Computed values

| formula | case | method | remark | result |
|---|---|---|---|---|
| thermal ALD cycle RuH2(PF3)4 / purge / N2O / purge for Ru on Ru(0001) | doses: 10 Pa for 2 s then 100 Pa for 10 s, with 5 s purges | a mean-field microkinetic model on r²SCAN+rVV10//rev-vdW-DF2 (worse than guessing on published processes) | this model missed its lab check; unlimited, CVD-like growth from an endless supply of gas; not yet steady | net GPC (Ru, 100 °C) 0.52 atoms/nm²; net GPC (Ru, 200 °C) 0.62 atoms/nm² |
| thermal ALD of RuSi on Ru/Si-terminated CsCl-type RuSi(110) from Ru(tmm)(CO)3, then SiH4 | doses: 10 Pa for 2 s then 100 Pa for 10 s, with 5 s purges, tmm: trimethylenemethane | a mean-field microkinetic model on optB88-vdW//rev-vdW-DF2 (worse than guessing on published processes) | this model missed its lab check; the model has no sink for the precursor's carbon, so any that stays limits growth; no growth of RuSi, with solid SiC favoured; that may be false, as this functional puts deposition too far uphill | net GPC (Ru, 200 °C) 0.00 atoms/nm²; net GPC (Si, 200 °C) 0.00 atoms/nm² |